DFT results

## CdGeSn₄S₃Se₃ (P2/m)
PBEsol results
density: 5.839 g/cm³
mean distance to the nearest neighbour: 2.823 Å
lattice constant a: 7.052 Å
lattice constant b: 4.056 Å
lattice constant c: 9.872 Å
β of the conventional cell: 90.66 °

## La₂Ni₂In (P4/mbm), (100) face, 7.5 Å film
r2SCAN results
mean distance to the nearest neighbour: 2.591 Å
distance between the film's outermost nuclei: 6.584 Å
shortest distance between two atoms: 2.443 Å

## ordered Sn₀.₅Ge₀.₅ (P3m1), Ga_Sn defect (site 3 of 4), 1 in 16
rev-vdW-DF2 results
remark: doubtful: it includes the strain energy of another functional's geometry
substitution energy: -0.17 eV

## Nb₃VN₄ (P6̄m2), (112̄0) face, 5.8 Å film
PBEsol results
work function: 3.93 eV

## tetragonal rutile tin dioxide, (100) face, 4.8 Å film
rigid-ion Morse (force field) results
surface energy: 2.17 J/m²

## Co₂FeAl (P4/mmm), (110) face, 8.1 Å film
PBEsol results
net magnetic moment: 1.25 μB per atom

## LiScF4 (C2/m)
PBE results
volume: 11.5 Å³ per atom

## CoAu (P4/mmm), (110) face, 9.8 Å film
PBEsol results
work function: 5.00 eV